Calculated properties

Compound & Space group & System & experiment & Theory & Result \\
\hline
trigonal Al$_{2}$BeCSi & P3m1, No. 156 & at 3 GPa & - & PW91 & atomic volume 14 Å^3/atom \\
2H-GaSb & - & - & GaSb (phase not stated): bulk modulus 56.4 GPa (298 K, cubic, from single-crystal elastic constants) & CHGNet 0.3.0 (machine-learned potential) & K$_{0}$ 26 GPa \\